Crystal, System, Method, Remark, Result
antipolar Pbca phase of ZrO2 with 6.25% Si substitution on the cation sublattice, "on a (001) polar-phase template at -2% epitaxial strain, in its own energetically favored orientation, one Zr30Si2O64 quasirandom configuration", HSE06 on r2SCAN+rVV10 geometries, not checked against measurements, calculated energy gap (counting any defect levels) 5.1 eV
wurtzite AlN alloyed with Ti at 4.17% of the metal sites and C at 4.17% of the non-metal sites, "zero pressure, one Al46Ti2C2N46 SQS", DFT (LDA), the same calculation in HSE06 missed its lab check, calculated energy gap (counting any defect levels) 3.4 eV
wurtzite AlN with B on 8.33% of the cation sites, "(0001) film at +3% biaxial strain, one quasi-random Al44B4N48 cell, lowest unconstrained path found for polarization reversal in 48 formula units", HSE06 on r2SCAN+rVV10 geometries, -, calculated energy gap (at the transition state) 4.7 eV
Ca-doped polar orthorhombic HfO2 (Pca2₁) with Ca on 3.12% of cation sites and charge-compensating vacancies on 1.56% of O sites, "ε = +1% (biaxial), (111) film, Hf31CaO63 SQS supercell, uniform P reversal, oxygen moving across the cation planes via a Pbcm structure", HSE06 on r2SCAN+rVV10 geometries, -, calculated energy gap (at the transition state) 5.0 eV